According to RPBE//rev-vdW-DF2, the elementary step CH₃OH* → CH₃* + OH* over Ru(10-15) at a (Cp) precoverage of 1.8 per nm² (slab area 1.69 × 10⁻¹⁴ cm² per cell) has a barrier height from the adsorbed reactant to the transition state of 1.60 eV, an E_a of the reverse step, with the products adsorbed apart as the reference of 2.89 eV and an E_a,app (from the gas-phase reactant) of 1.45 eV. According to RPBE//rev-vdW-DF2, CH₃OH* → CH₃O* + H* on Al/Cu-terminated η2-CuAl(001) (axes b < c < a) has a barrier height from the adsorbed reactant to the transition state of 0.53 eV and an E_a,app (from the gas-phase reactant) of 0.08 eV. At the rev-vdW-DF2 level, cyclo[CCHCH₂CHCHCHCHCH]* + * → cyclo[CCCH₂CHCHCHCHCH]* + H* over Rh(100) (remark: this method missed its lab check) shows a barrier height from the adsorbed reactant to the transition state of 0.46 eV. According to RPBE//rev-vdW-DF2, the reaction NiCl2* → NiCl* + Cl* on Ni-terminated δ-Ni2Si(100) (axes b < a < c) precovered with 5.7 Cl per nm² (1.05 nm² cell) (remark: an adsorbed state may be short-lived; it may split as it lands; the saddle has no imaginary mode on a rigid slab) has a barrier height from the adsorbed reactant to the transition state of 0.80 eV. According to optB88-vdW//rev-vdW-DF2, the reaction SiH3CH3* → CH3* + SiH3* on Si-terminated tetragonal MoSi2(112) precovered with 8.1 Cl per nm² (1.24 nm² cell) (remark: the same calculation in rev-vdW-DF2 missed its lab check on clean surfaces' barriers; the surface itself rearranges; the layer has a lower arrangement that the search missed; the layer rearranges into a higher form than its reference, and a lower one may exist; may include a further rebuilding of the surface) has a barrier height from the adsorbed reactant to the transition state of 2.72 eV. According to r²SCAN+rVV10//rev-vdW-DF2, CH₃O* → CH₃* + O* on Al/Cu-terminated θ-CuAl₂(101) (remark: the same calculation in rev-vdW-DF2 missed its lab check) has a barrier height from the adsorbed reactant to the transition state of 1.44 eV. At the optB88-vdW//rev-vdW-DF2 level, CHCHO* → HCO* + CH* on Ir(100) (remark: the same calculation in rev-vdW-DF2 missed its lab check) shows a barrier height from the adsorbed reactant to the transition state of 1.01 eV. At the rev-vdW-DF2 level, the reaction Ni(CH2CHCH2)(Cp)* → Ni(CH2CHCH2)* + (Cp)* on Al/Ni-terminated NiAl(110) precovered with 4.3 C2H5 per nm² (slab area 0.94 × 10⁻¹⁴ cm² per cell) (remark: this method missed its lab check on clean surfaces' barriers; the layer rearranges into a higher form than its reference, and a lower one may exist; a lower path, on which other bonds change too, may exist; a lower path may have been missed; only an estimate, as no saddle converged) shows a barrier height from the adsorbed reactant to the transition state of 2.38 eV and an E_a,app (from the gas-phase reactant) of 2.00 eV. At the RPBE//rev-vdW-DF2 level, the reaction CH3OH* → CH3O* + H* on Mo(110) precovered with 5.3 Cl per nm² (1.12 nm² cell) (remark: the layer rearranges into a higher form than its reference, and a lower one may exist) shows a barrier height from the adsorbed reactant to the transition state of 0.68 eV, an E_a of the reverse step, with the products adsorbed apart as the reference of 1.55 eV and a change in transition-state energy from the clean surface, with both energies relative to the gas of 0.59 eV. At the rev-vdW-DF2 level, the reaction HfH(cyclo[CCHCHCHCH])CpCl* → Hf(cyclo[CCHCHCHCH])CpCl* + H* on Hf/N-terminated HfN(100) (remark: this method missed its lab check) shows a barrier height from the adsorbed reactant to the transition state of 0.78 eV. According to r²SCAN+rVV10//rev-vdW-DF2, Ru(CO)₄(ads) → Ru(CO)₃(ads) + CO(ads) on RuAl(100) (Al termination, H precoverage 13.0 nm⁻²) (slab area 1.07 × 10⁻¹⁴ cm² per cell) (remark: the same calculation in rev-vdW-DF2 missed its lab check on clean surfaces' barriers; the layer rearranges into a higher form than its reference, and a lower one may exist; it may split as it lands; the saddle has no imaginary mode on a rigid slab) has a barrier height from the adsorbed reactant to the transition state of 0.11 eV. According to optB88-vdW//rev-vdW-DF2, the reaction MoH2Cp2* → MoH2(cyclo[CCHCHCHCH])(Cp)* + H* on Mo/N-terminated β-Mo2N(001) (remark: the same calculation in rev-vdW-DF2 missed its lab check; an adsorbate's ring lies on the surface, and has nearly left its metal; it probably has a faster way to split) has a barrier height from the adsorbed reactant to the transition state of 0.55 eV. At the optB88-vdW//rev-vdW-DF2 level, the surface reaction SiHCl₃* → SiHCl₂* + Cl* on the silicon-terminated (111) face of C54-phase TiSi₂ at an initial N(CH₃)₂ coverage of 3.7 per nm² (slab area 1.36 × 10⁻¹⁴ cm² per cell) (remark: the same calculation in rev-vdW-DF2 missed its lab check on clean surfaces' barriers; the barrier may be too high, as the path starts above the reactants' lowest state; the surface itself rearranges; only an estimate, as no saddle converged) shows a barrier height from the adsorbed reactant to the transition state of 1.15 eV and an E_a,app (from the gas-phase reactant) of 0.62 eV. At the optB88-vdW//rev-vdW-DF2 level, the reaction SiF3CH3* → CH3* + SiF3* on Si/Ti-terminated Ti5Si3(0001) (remark: the same calculation in rev-vdW-DF2 missed its lab check; the program warned about an electronic state) shows a barrier height from the adsorbed reactant to the transition state of 0.95 eV and an E_a,app (from the gas-phase reactant) of -0.45 eV. According to r²SCAN+rVV10//rev-vdW-DF2, the reaction AlH(CH3)* → Al(CH3)* + H* on Al-terminated Ni2Al3(10-11) (remark: the same calculation in rev-vdW-DF2 missed its lab check) has a barrier height from the adsorbed reactant to the transition state of 0.27 eV. At the optB88-vdW//rev-vdW-DF2 level, the reaction Al(C2H5)(Cp)* → Al(C2H5)* + (Cp)* on Al/Sc-terminated Al3Sc(111) (remark: the same calculation in rev-vdW-DF2 missed its lab check) shows a barrier height from the adsorbed reactant to the transition state of 0.17 eV. At the optB88-vdW//rev-vdW-DF2 level, the reaction CoCp(CO)2* → Co(cyclo[CCHCHCHCH])(CO)2* + H* on Co/Si-terminated CoSi(100) precovered with 2.6 N(CH3)2 per nm² (slab area 1.56 × 10⁻¹⁴ cm² per cell) (remark: the same calculation in rev-vdW-DF2 missed its lab check on clean surfaces' barriers; an adsorbed state may be short-lived) shows a barrier height from the adsorbed reactant to the transition state of 0.33 eV.